Computed values

GeS, sheet, +1.6% uniaxial strain in its plane, at right angles to a shortest lattice vector
functional: PBEsol
ionization potential: 4.6 eV

SnSSe, nanosheet
functional: PBEsol
remark: doubtful
ionization potential: 6.3 eV

Bi2STe2, nanosheet
functional: PBE+D3(BJ)
remark: doubtful
ionization potential: 6.2 eV

ordered GaTe0.5Se0.5, nanosheet, +1.5% uniaxial strain along the shortest lattice vector
functional: r2SCAN
remark: doubtful
ionization potential: 5.8 eV